First-principles data

orthorhombic TiNbPd2 (space group Pmmm); DFT-r2SCAN; V/N: 15.8 Å³/atom
tetragonal KBa4Sb3O (space group I4/mcm); r2SCAN+rVV10; V/N: 35.9 Å³/atom
triclinic C17H9ClN2O2 (space group P-1); r2SCAN+rVV10; V/N: 10.4 Å³/atom
monoclinic Sc6Hf3Zr (space group P21/m); DFT-r2SCAN; V/N: 23.6 Å³/atom
hexagonal Mn4SiO7 (space group P63); r2SCAN+U; V/N: 11.3 Å³/atom
rhombohedral Y4Rh2Pt (space group R-3m); DFT-r2SCAN; V/N: 22.8 Å³/atom
orthorhombic K3NbS4 (space group Pnma); r2SCAN+rVV10; V/N: 28.6 Å³/atom
La3Cu2Zn4 (space group C2/m); DFT-r2SCAN; V/N: 21.8 Å³/atom